## uranium americium oxide (U2AmO6) (P2)
r2SCAN+U results
μ_0M_s: 0.86 T